Calculated properties

[r²SCAN+rVV10] orthorhombic SnPtS2 [Pmc2_1], ISPIN = 1: density = 7.70 g/cm³, cohesive energy = 4.42 eV/atom
[r2SCAN] SrMo2O7 [P-1]: density = 4.51 g/cm³, energy above competing phases = 46 meV/atom, cohesive energy = 5.74 eV/atom